First-principles data

LAK predicts that orthorhombic Sr2CaMgZn2N4 [Amm2] (remark: doubtful: it includes the strain energy of another functional's geometry) has an E_mix (ref. SrCaZnN2 and SrMgZnN2, both I4mm) of 4.324 meV per atom.